HSE06 run on HfSiO4 (I41/amd), vacancy of O next to interstitial H, in its lowest form at each charge (remark: not checked against measurements) finished: relaxation volume (charge -3, Fermi level at the valence band top) = 5.3 Å³, relaxation volume (charge -3, Fermi level at the conduction band bottom) = -6.5 Å³, slope of the formation energy with tensile biaxial strain in the (001) plane (charge -3, Fermi level at the valence band top) = -27 meV/%, slope of the formation energy with tensile strain under uniaxial stress along [100] (charge -3, Fermi level at the valence band top, minimum over orientations) = -45 meV/%, slope of the formation energy with tensile strain under uniaxial stress along [100] (charge -3, Fermi level at the valence band top, maximum over orientations) = 19 meV/%
PBEsol run on m-zirconium oxide, Cu_i center, in the lowest form on its migration path (remark: not checked against measurements) finished: relaxation volume (charge +1, Fermi level at the valence band top) = 5.3 Å³, relaxation volume (charge +1, Fermi level at the conduction band bottom) = 6.2 Å³
r2SCAN run on gold (Au) (Fm-3m, #225), In_Au center finished: relaxation volume (216-site supercell) = 3.1 Å³, distance from the defect atom to the nearest Au atom = 2.93 Å, Bader charge of the In defect atom = 0.98 e
r2SCAN run on rutile SnO2 (P42/mnm), F on O's site next to a vacancy of O, in its lowest form at each charge (remark: the pair may not be bound; not checked against measurements) finished: relaxation volume (charge +3, Fermi level at the valence band top) = 2.1 Å³, relaxation volume (charge +3, Fermi level at the conduction band bottom) = 27.8 Å³, slope of the formation energy with tensile biaxial strain in the (001) plane (charge +3, Fermi level at the valence band top) = 42 meV/%, slope of the formation energy with tensile strain under uniaxial stress along [100] (charge +3, Fermi level at the valence band top, minimum over orientations) = 6 meV/%, slope of the formation energy with tensile strain under uniaxial stress along [100] (charge +3, Fermi level at the valence band top, maximum over orientations) = 11 meV/%
r2SCAN run on rhombohedral perovskite lanthanum aluminum oxide, Cu_i center, in the lowest form on its migration path (remark: rough, as the host's stress is far from linear; a rival form or path lies close; not checked against measurements) finished: relaxation volume (charge +1, Fermi level at the valence band top) = 14.8 Å³, relaxation volume (charge +1, Fermi level at the conduction band bottom) = 13.9 Å³
r2SCAN run on wurtzite gallium(III) nitride, Li_Ga center, in its lowest form at each charge (remark: not checked against measurements) finished: relaxation volume (charge -2, Fermi level at the valence band top) = 1.3 Å³, relaxation volume (charge -2, Fermi level at the conduction band bottom) = -10.1 Å³, slope of the formation energy with tensile biaxial strain in the (001) plane (charge -2, Fermi level at the valence band top) = 22 meV/%, slope of the formation energy with tensile strain under uniaxial stress along [100] (charge -2, Fermi level at the valence band top) = 8 meV/%
r2SCAN run on Al3Sc (Pm-3m), interstitial F, another low site, F next to 2 Al, 1.48 Å from the nearest ideal Al site (remark: rough, from a coarse k-mesh) finished: relaxation volume = 13.0 Å³
DD-r2SCAN run on CuAu-I ordered As2GaIn, As_Ga center, an ordered alloy, in its lowest form at each charge (remark: not checked against measurements) finished: relaxation volume (charge +2, Fermi level at the valence band top) = 8.9 Å³, relaxation volume (charge +2, Fermi level at the conduction band bottom) = 40.8 Å³, slope of the formation energy with tensile biaxial strain in the (001) plane (charge +2, Fermi level at the valence band top) = -102 meV/%, slope of the formation energy with tensile strain under uniaxial stress along [100] of the tetragonal cell (charge +2, Fermi level at the valence band top) = -50 meV/%